Calculated properties

When Hg₃Pb₃Se₅Te (P3m1, no. 156) is calculated with PBEsol (remark: without LO-TO splitting), the top zone-centre optical mode is 169 1/cm.
When ScBr2I (Cmcm) is calculated with PBEsol (remark: without LO-TO splitting), the top zone-centre optical mode is 281 1/cm.
We ran PBEsol on the Ta-W compound TaW₄ (R3̄m, no. 166) ((112̄0) biaxial strain, ε = +1%) (remark: without LO-TO splitting) and found that its top zone-centre optical mode is 202 1/cm.
When CdHg₂Zn₂Se₅ (cadmium mercury zinc selenide) (R3m, no. 160) is calculated with PET-OMAD-S (machine-learned potential) (remark: without LO-TO splitting), the top zone-centre optical mode is 221 1/cm.
When HfO2 (Pmn21) is calculated with PBEsol (remark: without LO-TO splitting), the top zone-centre optical mode is 681 1/cm. When HfO2 (monoclinic, P21/c) is measured, the highest zone-centre phonon is 774 cm⁻¹ (highest Raman-active mode, Raman spectroscopy).
We ran PET-OMat-S (machine-learned potential) on ZnMg₃Se₂Te₂ (R3m, no. 160) (lattice fixed to that of Cd₃ZnSe₂Te₂) (remark: without LO-TO splitting) and found that its top zone-centre optical mode is 278 1/cm.
When Sc₂AlN₃ (scandium aluminum nitride) (C2/m, no. 12) (shear strain of +0.75% between the [010] and [100] directions) is calculated with PBEsol (remark: without LO-TO splitting), the top zone-centre optical mode is 737 1/cm.
We ran r2SCAN on Al₂PAs (P4̄m2, no. 115) (remark: without LO-TO splitting) and found that its top zone-centre optical mode is 418 1/cm.
We ran BEEF-vdW on WSiGe (P3₂12, no. 153) (remark: without LO-TO splitting) and found that its top zone-centre optical mode is 350 1/cm.
When LiCd2AlSe4 (I-4) is calculated with SevenNet-l3i5 (machine-learned potential) (remark: without LO-TO splitting), the top zone-centre optical mode is 344 1/cm.
We ran PBEsol on ZrNb3C2P2 (P3m1) (on the lattice of TiNb3C2P2) (remark: without LO-TO splitting) and found that its top zone-centre optical mode is 664 1/cm.
We ran SevenNet-l3i5+D3(BJ) (machine-learned potential) on SnKFI₂ (P2₁/m, no. 11) ((001) biaxial strain, ε = -1.5%) (remark: doubtful: it relaxed to a cell whose proportions differ from the given one's by over 8%; without LO-TO splitting) and found that its top zone-centre optical mode is 328 1/cm.